According to RPBE//r²SCAN+rVV10, the reaction O-WF5* + Si2H6 → O-WHF4* + SiH2(SiH3)F (ligand swap with a co-reactant; following O-H* + WF6 → O-WF5* + HF; the grafted W is bonded to one O of the surface) on α-cristobalite SiO$_2$(101) with 4.9 single Si-OH groups per nm² (surface cell area 1.63 nm²) (remark: not checked against measurements) has an activation energy with respect to the adsorbed reactant of 1.21 eV, an energy of the transition state above the separated reactants of 1.55 eV, a reverse barrier height with respect to the products in their adsorbed state of 0.55 eV and an energetic span of the reaction path, desorption included (largest rise from any state to a later one) of 1.55 eV.